Computed values

ordered AlSb₀.₁₂₅As₀.₈₇₅ in #216 by HSE06 hybrid DFT → calculated band gap 1.65 eV